Calculated properties

* the reaction CH3OH* → CH3O* + H* on Ru(0001) precovered with 1.3 (EtCp) per nm², 1.59 nm² cell: optB88-vdW//rev-vdW-DF2 (remark: not checked against measurements) ΔE_rxn (species adsorbed separately) -0.60 eV
* amorphous InGaZnO_x (In/Ga/Zn molar ratio 2/2/1), O atom (bonded to 3 In and 1 Zn at 1.91 to 2.25 Å), pristine, quenched model 1: LAK on r²SCAN geometries (remark: such values missed their lab check; a learned potential made the glass) ¹⁷O quadrupolar coupling constant C_Q -2.63 MHz